First-principles data

Task: estimate the full matrix elements in PBEsol, on HSE06's bands result for BaCN2 (space group I4/mcm) (carriers: electrons).
Answer: electron mobility μe (full matrix elements) 24 cm²/Vs

Q: What does r2SCAN with the coupling to phonons give for Zr2TcIr (space group Fm-3m)?
A: The electronic heat capacity coefficient γel (r2SCAN functional) is 2.34 mJ/(mol K²).

Task: estimate the r2SCAN+rVV10 result for AsHgO3 (space group P6_3/mcm, #193).
Answer: density ρ 6.91 g cm⁻³, decomposition energy ΔEd (compound minus competing phases) -4 meV/atom and cohesive energy per atom 3.56 eV atom⁻¹

Task: estimate the r²SCAN result for Ru3Rh3Ge8 (space group C2).
Answer: signed spin polarisation of the current (majority +, minority −) 0.0 %, minimum plasma frequency over all directions 1.79 eV, largest principal plasma frequency 2.28 eV, product of bulk resistivity and electron mean free path 31.6 10⁻¹⁶ Ω m², best-axis ρλ product 26.3 10⁻¹⁶ Ω m² and resistivity times electron mean free path along the axis where the product is largest 38.6 10⁻¹⁶ Ω m²

Task: estimate the HSE06 result for Sr3ZnNb2O9 (space group P-3m1).
Answer: calculated minimum direct energy gap 4.62 eV

Q: What does PBEsol, harmonic give for HfAuAl (space group P63mc)?
A: The highest phonon frequency calculated with PBEsol is 334 cm-1, the most negative phonon frequency (PBEsol, 0 if no imaginary modes) is 0 cm-1, the softest optical mode frequency at q = 0 in GGA-PBEsol (negative if unstable) is 85 cm-1, the average Au vibrational frequency (PBEsol) is 101 cm-1, the PBEsol rms displacement of Au along one axis at 298 K is 0.075 Å and the PBEsol rms displacement of Au along one axis at 0 K is 0.031 Å.

Q: What does r²SCAN give for O5Sr2W (space group Pna2_1, #33)?
A: The maximum longitudinal piezoelectric constant e33 is 2.70 C/m2, the piezoelectric charge coefficient d33 along the direction of its maximum is 29.6 pC/N, the maximum longitudinal piezoelectric voltage coefficient is 60.4 mV m/N, the largest shear piezoelectric strain constant is 78.6 pC/N, the hydrostatic piezoelectric coefficient dh is 38.3 pC/N and the maximum thickness-extensional electromechanical coupling k_t² is 9.5 %.

Task: estimate the r2SCAN, averaged at 300 K result for Ca2I6Pb (space group R-3m, #166).
Answer: average effective mass of holes 2.74 m0

Q: What does r²SCAN give for InPtTa (space group F-43m, #216) (remark: without LO-TO splitting)?
A: The highest phonon wavenumber at q = 0 (without LO–TO splitting) is 187 cm-1.

Q: What does PBEsol give for Tl3Yb (space group Pm-3m, #221)?
A: The intrinsic coherence length ξ0 is 2838 nm, the twice the first moment of the Eliashberg function α²F(ω) is 23 meV², the London penetration depth λL in the clean limit is 35 nm and the logarithmic average phonon frequency ω_log is 6.2 meV.

Task: estimate the r2SCAN+rVV10 result for CaCl4In (space group C2/m, #12).
Answer: V/N 28.4 Å^3/atom

Task: estimate the r2SCAN+rVV10 result for BrCdI (space group Pmmn, #59).
Answer: lowest optical phonon frequency ω_opt(Γ) 32 cm-1, maximum zone-center phonon frequency with LO-TO splitting 164 cm-1 and minimum eigenvalue of the static dielectric tensor 5.82